Crystal  Case  Theory  Remark  Solution energy (taking up corundum and HF and giving off rutile TiO2 and H2O) [eV per Al]  Magnitude of the doping-induced change in the vacuum-level step [eV]
anatase TiO2 (101) (bulk I41/amd, free-standing slab, 6 cation layers)  2×1 cell, bare, Al–F codoped (1 Al for Ti, 1 F for O) per 39 Å² cell, dopants in the middle layers  PBEsol on r²SCAN+rVV10 geometries  not checked against measurements  -0.225  0.08